Crystal  Symmetry  System  Functional  Distance from Ag to its nearest atom (at the core, charge -1) [Å]  Löwdin charge of Ag (at the core, charge -1) [e]  Distance of its best site from the core's centre (charge -1) [Å]  Excess Voronoi volume of its best site in the clean core (charge -1) [%]
cubic Ge  Fd-3m  Ag substituting for Ge at an undissociated screw dislocation, Burgers vector 1/2⟨110⟩, line along ⟨110⟩, core structure: glide set, reconstructed with a double period, one defect per 16.1 Å of line  r²SCAN  2.49  0.71  2.9  5.4